{"formula": "PbHg2ZnTe4", "sg": "R3m, No. 160", "xc": "PBEsol", "remark": "doubtful: the gap is so narrow that the bands may be inverted", "conduction-band effective mass [m0]": 0.07}
{"formula": "NaAgTa2N4", "sg": "P1, No. 1", "xc": "PBEsol", "remark": "doubtful: it relaxed to a cell whose proportions differ from the given one's by over 8%", "conduction-band effective mass [m0]": 0.54}
{"formula": "Rb3KZn2Pb2", "sg": "Pm", "case": "-2.25% biaxial strain in the (001) plane", "xc": "PBEsol", "remark": "doubtful: the gap is so narrow that the bands may be inverted", "conduction-band effective mass [m0]": 0.25}
{"formula": "ZnSc2SnO6", "sg": "R3, No. 146", "xc": "r2SCAN", "conduction-band effective mass [m0]": 0.45}
{"formula": "Pb3SeTe2", "sg": "P-3m1, No. 164", "xc": "PBEsol", "remark": "doubtful", "conduction-band effective mass [m0]": 0.15}
{"formula": "defect chalcopyrite HgGa2Se4", "sg": "I-4, No. 82", "case": "+2% uniaxial strain along [001]", "xc": "GLLB-SC", "conduction-band effective mass [m0]": 0.14}
{"formula": "C6H8Cl2N2Ni", "sg": "P2/c", "xc": "PBEsol", "conduction-band effective mass [m0]": 2.21}
{"formula": "LaTaO4", "sg": "Cmc21", "xc": "PBEsol", "conduction-band effective mass [m0]": 1.47}
{"formula": "NaLiZnS2", "sg": "P3m1", "xc": "BLYP+D3", "conduction-band effective mass [m0]": 0.21}
{"formula": "CsRbNaYCl6", "sg": "F-43m, No. 216", "case": "-2.4% biaxial strain in the (001) plane, other dimensions held", "xc": "LDA", "conduction-band effective mass [m0]": 1.20}
{"formula": "Pb3GeO5", "sg": "P-43m, No. 215", "xc": "HSE06", "conduction-band effective mass [m0]": 0.24}
{"formula": "C14H10Br2", "sg": "P21/c, No. 14", "xc": "rVV10", "conduction-band effective mass [m0]": 2.69}